Computed values

Crystal; Symmetry; Theory; Remark; Excess enthalpy over a mechanical mixture of Cm InGa2BAs4 and Cm InGa2BP4 [meV per atom]
InGa2BAs3P; Cm; vdW-DF2; doubtful: it includes the strain energy of another functional's geometry; 9.729
InGa2BAsP3; Cm; vdW-DF2; doubtful: it includes the strain energy of another functional's geometry; 36.25